DFT results

Task: estimate the rev-vdW-DF2//r²SCAN+rVV10 result for the reaction 1/2 H2(g) → H(surface) on H-covered Rh(100) at a coverage of 13.9 H atoms/nm², starting from the clean surface (1.15 nm² surface cell) (remark: r2SCAN+rVV10 missed its lab check; r2SCAN+rVV10's magnetism here may be an artefact).
Answer: average ΔE of reaction over the coverage range from zero to the present coverage -0.49 eV and interval-averaged reaction energy (coverage from 10.5/nm² to the current coverage) -0.46 eV

Task: estimate the RPBE//r²SCAN+rVV10 result for the reaction 1/2 S2(g) → S(surface) on S-covered Ir(100) at a coverage of 6.8 S atoms/nm², starting from the clean surface (1.18 nm² surface cell) (remark: r2SCAN+rVV10 missed its lab check).
Answer: average ΔE of reaction over the coverage range from zero to the present coverage -2.78 eV and interval-averaged reaction energy (coverage from 3.4/nm² to the current coverage) -2.53 eV

Q: What does rev-vdW-DF2//r²SCAN+rVV10 give for the reaction 1/2 I2(g) → I(surface) on rearranged form of bare C54-TiSi2(001), after adsorbing 0.6 I per nm² (1.57 nm² surface cell) (remark: not checked against measurements)?
A: The average ΔE of reaction over the coverage range from zero to the present coverage is -1.94 eV.

Q: What does r²SCAN+rVV10 give for the reaction 1/2 S2(g) → S(surface) on initially bare TiN(100), after adsorbing 5.6 S per nm² (0.71 nm² cell) (remark: not checked against measurements; a rebuilt layer, which a real surface needn't reach)?
A: The average ΔE of reaction over the coverage range from zero to the present coverage is -1.50 eV and the interval-averaged reaction energy (coverage from 2.8/nm² to the current coverage) is -1.43 eV.

Q: What does RPA@PBEsol//r²SCAN+rVV10 give for the reaction H2O(g) → O(surface) + H2(g) on diamond(111), with one H on each top C atom, after adsorbing 18.3 O per nm² (0.88 nm² surface cell) (remark: r2SCAN+rVV10 missed its lab check on metals)?
A: The average ΔE of reaction over the coverage range from zero to the present coverage is 1.08 eV.

Task: estimate the rev-vdW-DF2//r²SCAN+rVV10 result for the reaction HBr(g) → HBr(surface, split or whole) on initially bare (110)-oriented rutile GeO2 after a surface uptake of 3.7 × 10¹⁴ HBr/cm² (1.07 nm² surface cell) (remark: not checked against measurements; sensitive to the slab's thickness).
Answer: average ΔE of reaction over the coverage range from zero to the present coverage -1.42 eV and interval-averaged reaction energy (coverage from 2.8/nm² to the current coverage) -0.82 eV

Q: What does RPBE//r²SCAN+rVV10 give for the reaction O(g) → O(surface) on initially bare GaAs(110), after adsorbing 8.9 O per nm² (1.35 nm² cell) (remark: r2SCAN+rVV10 missed its lab check on metals; a rebuilt layer, which a real surface needn't reach)?
A: The average ΔE of reaction over the coverage range from zero to the present coverage is -5.00 eV.

Q: What does (RPA+rSE)@PBEsol//r²SCAN+rVV10 give for the reaction 1/2 I2(g) → I(surface) on initially clean Si(100)-p(2×2) with buckled dimers after adsorption of 8.5 I atoms per nm² (1.18 nm² surface cell) (remark: r2SCAN+rVV10 missed its lab check on metals; a rebuilt layer, which a real surface needn't reach)?
A: The average ΔE of reaction over the coverage range from zero to the present coverage is -1.43 eV.